Calculated properties

Ga6PAs5 (space group P3m1, no. 156) / DFT (PBEsol) / speed of sound (shear waves, polycrystal) 2.936 km s⁻¹ / Debye temperature (elastic) 345.0 K
In2GaAl2P5 (space group I-4m2, no. 119) / DFT (PBEsol) / speed of sound (shear waves, polycrystal) 3.260 km s⁻¹ / Debye temperature (elastic) 384.5 K